Simulation summary

r2SCAN molecular dynamics gives the Sb primary knock-on atom (PKA) in cubic GaSb (F-43m) (single 15.7 eV recoil along [0.17 -1 0.01] in a 144-atom cell at 0 K, 4-fold Ga coordination, launched 48° from the vector to a bonded neighbour, initial line of flight passing 1.8 Å from the Ga atom 4.8 Å ahead) a distance between the recoiling atom and its original site 7.46 fs into the recoil of 0.37 Å, a distance between the recoiling atom and its original site 12.1 fs into the recoil of 0.59 Å, a distance between the recoiling atom and its original site 16.91 fs into the recoil of 0.82 Å, a distance between the recoiling atom and its original site 24.56 fs into the recoil of 1.15 Å, a distance between the recoiling atom and its original site 35.72 fs into the recoil of 1.59 Å and a distance between the recoiling atom and its original site 50.94 fs into the recoil of 2.15 Å.